the dissociative attachment process e + GeF(NH2) → F + Ge(NH2)⁻ in the gas phase was studied in PBE0-D3(BJ)//ωB97X-D3(BJ) (remark: not checked against measurements), where its thermochemical threshold Eth(0 K) equals 5.08 eV. the gas-phase ion-pair formation e⁻ + NbO(OMe) → Nb(OMe)⁺ + O⁻ + e⁻ was studied in PBE0-D3(BJ)//ωB97X-D3(BJ) (remark: not checked against measurements), where its thermochemical threshold Eth(0 K) equals 12.07 eV.